Crystal & System & Theory & Remark & Result \\
\hline
ZnBr on Mo(110) & - & rev-vdW-DF2 & - & shortest bond from adsorbate Zn to surface Mo 2.61 Å; shortest bond from adsorbate Br to surface Mo 2.66 Å; Zn-Br bond length within the adsorbate 2.54 Å \\
ZnEt2 adsorbed on bare β-Mo2N(001) & coverage 0.69 × 10¹⁴ cm⁻², molecular state & rev-vdW-DF2 & the surface is metastable, as it has a lower form; at best metastable, as a reacted form is lower in r2SCAN+rVV10 & shortest bond from adsorbate Zn to surface Mo 2.64 Å \\